Compound & Case & Functional & Remark & Result \\
\hline
c-boron monophosphide & Ge-for-P substitution, charge state -1, free-carrier scattering neglected, defect concentration 1 × 10²⁰ cm⁻³ & HSE06 (partly with r2SCAN force constants) + T-matrix and Boltzmann transport & the same calculation in r2SCAN missed its lab check on dopants that give free carriers & reduction of the lattice thermal conductivity at 300 K 60 %; added thermal resistivity at 300 K 2.8 m K/kW \\
OH-terminated amorphous HfO$_2$ (6.7 OH nm⁻²) & Si atom (bonded to 3 H and N) of intact adsorbed SiH3(NiPr2), 0.84 nm⁻² coverage & r2SCAN ΔSCF on r2SCAN+rVV10 geometries & not checked against measurements; one small patch, and a learned potential made the glass & core-level Si 2p3/2 binding-energy shift (relative to Si bonded to 3 H and N in gaseous SiH3(NiPr2)) -0.76 eV; initial-state part of the Si 2p3/2 shift (relative to Si bonded to 3 H and N in gaseous SiH3(NiPr2)) 0.57 eV; final-state (screening) part of the Si 2p3/2 shift (relative to Si bonded to 3 H and N in gaseous SiH3(NiPr2)) -1.33 eV \\